Simulation summary

Calculations on Al3Se3S (space group R-3m) with SCAN (remark: doubtful: it includes the strain energy of another functional's geometry) yield a ΔE<sub>f</sub> of -0.86 eV atom⁻¹.